DFT results

Crystal; System; Functional; Remark; Result
Σ73 (11 -3 4)[11-2] symmetric tilt grain boundary in bcc W; -; LAK + Landauer transport; the same calculation in r2SCAN missed its lab check; "RA 1.73 fΩ m²; R̄ 56.5 %; areal Landauer conductance 0.3276 ×10¹⁵ S/m²"
[1-100]-tilt symmetric grain boundary on (33-64) in hcp-Ru; -; r²SCAN + Landauer transport; "this method missed its lab check; a lower structure may exist; may depend on the cell's size"; "RA 0.607 fΩ m²; R̄ 49.4 %; areal Landauer conductance 0.8150 ×10¹⁵ S/m²"
Co substituting for Si at the asymmetric 61.9° grain boundary (1 -5 5)/(-7 -1 1) (Σ17) in fluorite CoSi2; lowest-energy configuration found, 7.93 antisites/nm²; LAK + Landauer transport; "the same calculation in r2SCAN missed its lab check on pure metals' clean boundaries; a lower structure may exist; without spin, though a magnetic state lies lower; may not be converged"; "RA 3.52 fΩ m²; R̄ (incident from (1 -5 5) grain) 73.7 %; R̄ (incident from (-7 -1 1) grain) 73.4 %; areal Landauer conductance 0.2090 ×10¹⁵ S/m²"
Σ11 (441)/(-2-25)[1-10] asymmetric tilt grain boundary in fcc Ag; -; LAK + Landauer transport; "the same calculation in r2SCAN missed its lab check; a lower structure may exist; may depend on the cell's size"; "RA 0.159 fΩ m²; R̄ (incident from (441) grain) 13.8 %; R̄ (incident from (-2-25) grain) 10.9 %; areal Landauer conductance 0.7757 ×10¹⁵ S/m²"
fcc Au Σ11[1-10](113) STGB; -; PBEsol with spin–orbit coupling + Landauer transport; the same calculation in r2SCAN missed its lab check; "RA 0.0829 fΩ m²; R̄ 6.77 %; areal Landauer conductance 0.8171 ×10¹⁵ S/m²"
the Σ3 (55-4)/(-1-18)[1-10] asymmetric tilt grain boundary in bcc Mo; -; LAK + Landauer transport; the same calculation in r2SCAN missed its lab check; "RA 0.818 fΩ m²; R̄ (incident from (55-4) grain) 48.3 %; R̄ (incident from (-1-18) grain) 49.7 %; areal Landauer conductance 0.5995 ×10¹⁵ S/m²"
Σ33 (118)[1-10] symmetric tilt grain boundary in fcc Cu; -; r²SCAN + Landauer transport; "this method missed its lab check; may include another fault beside the boundary; a lower structure may exist; may depend on the cell's size"; "RA 0.109 fΩ m²; R̄ 10.9 %; areal Landauer conductance 0.9998 ×10¹⁵ S/m²"
fcc Ir(111)/O/fcc Ir(111) junction with 15.6 O atoms per nm²; layers listed bottom-up, with close-packed rows aligned and the two leads in twin orientation; r²SCAN + Landauer transport; "this method missed its lab check on sharp joins of pure metals; an idealized interface; a lower structure may exist"; "RA 0.779 fΩ m²; R̄ 59.6 %; areal Landauer conductance 0.7654 ×10¹⁵ S/m²"
hcp Ti(0001)/fcc Ir(111) interface; layers listed bottom to top, 13:16 commensurate supercell, up to 1.4% strain, close-packed directions misaligned by 14° between successive crystals; LAK + Landauer transport; "the same calculation in r2SCAN missed its lab check; an idealized interface; may not be converged"; "RA 2.73 fΩ m²; R̄ (incident from bottom Ti) 58.7 %; mean electron reflection probability for incidence from the upper Ir 85.9 %; areal Landauer conductance 0.2650 ×10¹⁵ S/m²"
Σ75 (7-51)[11-2] symmetric tilt grain boundary in CsCl-type NiAl; -; PBEsol + Landauer transport; "the same calculation in r2SCAN missed its lab check on pure metals' clean boundaries; may depend on the cell's size"; "RA 0.592 fΩ m²; R̄ 38.0 %; areal Landauer conductance 0.6422 ×10¹⁵ S/m²"
(32-53) twin boundary in WC-type WC; -; r²SCAN + Landauer transport; this method missed its lab check on pure metals' clean boundaries; "RA 6.92 fΩ m²; R̄ 65.5 %; areal Landauer conductance 0.09465 ×10¹⁵ S/m²"
the fcc Cu(111) / 4 atomic planes of hcp Ti(0001) / fcc Cu(111) junction; listed from the bottom up, matched at 4:3:4 surface cells, strained by up to 0.4%, each crystal's close-packed rows turned from the last one's by 30° then 30°, the two leads twinned; PBEsol + Landauer transport; "the same calculation in r2SCAN missed its lab check on sharp joins of pure metals; an idealized interface"; "RA 4.11 fΩ m²; R̄ 82.1 %; areal Landauer conductance 0.1997 ×10¹⁵ S/m²"
the MnP-type NiSi(010) / rock-salt TiN(001) junction; listed from the bottom up, matched at 5:16 surface cells, strained by up to 2.4%, each crystal's close-packed rows turned from the last one's by 3°; LAK + Landauer transport; "the same calculation in r2SCAN missed its lab check on sharp joins of pure metals; an idealized interface; a lower structure may exist"; "RA 2.52 fΩ m²; average electron reflection probability R from the lower NiSi side 53.9 %; averaged electron reflection probability from the overlying TiN side 77.1 %; areal Landauer conductance 0.2596 ×10¹⁵ S/m²"
fcc Cu(111) / 7 atomic planes of N-terminated WC-type TaN(0001) / fcc Cu(111) junction; lowest layer named first, shared in-plane supercell holding 4:3:4 surface cells, peak strain 0.4%, angle between close-packed rows across the lower interface 30°, across the upper 30°, metal on the two sides in twinned orientations; PBEsol + Landauer transport; "the same calculation in r2SCAN missed its lab check on sharp joins of pure metals; an idealized interface"; "RA 4.98 fΩ m²; R̄ 84.8 %; areal Landauer conductance 0.1703 ×10¹⁵ S/m²"
Σ29 (730)[001] symmetric tilt grain boundary in bcc Ta; -; PBEsol with spin–orbit coupling + Landauer transport; the same calculation in r2SCAN missed its lab check; "RA 0.746 fΩ m²; R̄ 57.2 %; areal Landauer conductance 0.7671 ×10¹⁵ S/m²"
fcc Cu(001) / Al-terminated CsCl-type NiAl(001) junction; layers listed bottom to top, 5:4 commensurate supercell, up to 0.7% strain, close-packed directions misaligned by 27° between successive crystals; PBEsol + Landauer transport; "the same calculation in r2SCAN missed its lab check on sharp joins of pure metals; an idealized interface"; "RA 0.586 fΩ m²; R̄ (incident from bottom Cu) 41.2 %; averaged electron reflection probability from the overlying NiAl side 34.9 %; areal Landauer conductance 0.6494 ×10¹⁵ S/m²"
asymmetric 48.2° grain boundary (5 -7 1)/(-1 -1 1) (Σ15) in fcc Rh; -; r²SCAN + Landauer transport; "this method missed its lab check; a lower structure may exist"; "RA 0.432 fΩ m²; R̄ (incident from (5 -7 1) grain) 50.8 %; R̄ (incident from (-1 -1 1) grain) 48.3 %; areal Landauer conductance 1.146 ×10¹⁵ S/m²"
contact between two (001) faces of C54-phase TiSi2 with 6.8 interfacial carbon atoms per square nanometer; bottom layer first, close-packed atomic rows parallel, lattice parameters ordered a < b < c; PBEsol + Landauer transport; "the same calculation in r2SCAN missed its lab check on sharp joins of pure metals; an idealized interface; a lower structure may exist"; "RA 2.80 fΩ m²; R̄ 60.1 %; areal Landauer conductance 0.2147 ×10¹⁵ S/m²"
bcc Mo(110) / D022 Al3Hf(112) junction; bottom-up layer order, 12:3 surface-cell ratio, up to 0.8% applied strain, close-packed rows parallel; LAK + Landauer transport; "the same calculation in r2SCAN missed its lab check on sharp joins of pure metals; an idealized interface"; "RA 1.88 fΩ m²; R̄ (incident from bottom Mo) 72.7 %; averaged electron reflection probability from the overlying Al3Hf side 39.2 %; areal Landauer conductance 0.2982 ×10¹⁵ S/m²"
fcc Cu(111) / Y-terminated CrB-type YSi(010) junction; bottom-up layer order, 6:2 surface-cell ratio, up to 1.1% applied strain, close-packed rows parallel; PBEsol + Landauer transport; "the same calculation in r2SCAN missed its lab check on sharp joins of pure metals; an idealized interface"; "RA 3.33 fΩ m²; R̄ (incident from bottom Cu) 83.8 %; averaged electron reflection probability from the overlying YSi side 36.9 %; areal Landauer conductance 0.1812 ×10¹⁵ S/m²"
the Σ3 (55-1)/(117)[1-10] asymmetric tilt grain boundary in rock-salt TaC; -; LAK + Landauer transport; "the same calculation in r2SCAN missed its lab check on pure metals' clean boundaries; a lower structure may exist"; "RA 1.73 fΩ m²; R̄ (incident from (55-1) grain) 66.1 %; R̄ (incident from (117) grain) 62.5 %; areal Landauer conductance 0.3715 ×10¹⁵ S/m²"
Σ29 (520)[001] symmetric tilt grain boundary in CsCl-type RhAl; -; LAK + Landauer transport; the same calculation in r2SCAN missed its lab check on pure metals' clean boundaries; "RA 4.76 fΩ m²; R̄ 67.2 %; areal Landauer conductance 0.1411 ×10¹⁵ S/m²"
bcc W(110)/hcp Ti(0001) (7 ML)/bcc W(110) junction; ordered bottom → top, 15:14:15 lateral supercell, strained ≤1.3%, close-packed directions in parallel; LAK + Landauer transport; "the same calculation in r2SCAN missed its lab check on sharp joins of pure metals; an idealized interface"; "RA 5.50 fΩ m²; R̄ 79.6 %; areal Landauer conductance 0.1447 ×10¹⁵ S/m²"
Σ21 (4-21)[11-2] symmetric tilt grain boundary in CsCl-type RuAl; -; r²SCAN + Landauer transport; this method missed its lab check on pure metals' clean boundaries; "RA 1.31 fΩ m²; R̄ 63.8 %; areal Landauer conductance 0.4874 ×10¹⁵ S/m²"